At the LDA level, TiNbCu4 (F-43m) shows a cell volume per atom of 13 Å3/atom. According to r²SCAN, Ba2TiSnO6 (P4/mmm) (remark: doubtful) has a direction-averaged hole mass mh (harmonic mean) of 1.162 m0.